HSE06 on r2SCAN geometries gives an O atom (bonded to 4 In; to 3 In without the defect; 2.78 Å from the defect) at an O vacancy holding one H (charge -1; as H on metal; the missing O was bonded to 3 In and 1 Ga; nearest metals Ga at 1.6 Å, In at 2.2 Å, In at 2.4 Å, In at 2.5 Å and Ga at 3.4 Å) in amorphous In-Ga-Zn-O (In:Ga:Zn = 2:1:2) (remark: such values missed their lab check; a learned potential made the glass; it may ionize in a larger cell; metals trap two of the electrons, and in HSE06 such forms are almost never as stable as charge +1; includes a lasting rearrangement of the glass; the sign means little, as η is near 1) a quadrupole coupling C_Q of ¹⁷O of 3.10 MHz. LAK on r2SCAN geometries predicts that an O atom (bonded to 2 In and 1 Ga; 3.60 Å from the defect) at interstitial H (charge -1; as a hydroxyl; nearest metals Ga at 2.4 Å, Ga at 2.5 Å, Ga at 2.7 Å, In at 2.8 Å and Ga at 2.9 Å) in InGaZnO4 in the amorphous state (remark: such values missed their lab check; a learned potential made the glass; it may ionize in a larger cell; metals trap two of the electrons, and in HSE06 such forms are almost never as stable as charge +1; the sign means little, as η is near 1) has a quadrupole coupling C_Q of ¹⁷O of 4.12 MHz. r2SCAN with semicore states predicts that an O atom (bonded to 2 In and 1 Ga at 1.83 to 2.15 Å) in amorphous oxide of In and Ga in the atomic ratio 1:1 (defect-free, quenched sample 4) (remark: such values missed their lab check; a learned potential made the glass) has a quadrupole coupling C_Q of ¹⁷O of 4.68 MHz. LAK on r2SCAN geometries gives an O atom (bonded to 3 In and 1 Zn; 2.80 Å from the defect) at an O vacancy holding one H (charge +1; as H on metal; the missing O was bonded to 2 In and 1 Zn; nearest metals Zn at 1.8 Å, In at 2.0 Å, In at 2.3 Å, In at 3.3 Å and Zn at 3.5 Å) in amorphous In-Ga-Zn-O (In:Ga:Zn = 2:1:3) (remark: such values missed their lab check; a learned potential made the glass) a quadrupole coupling C_Q of ¹⁷O of 1.67 MHz.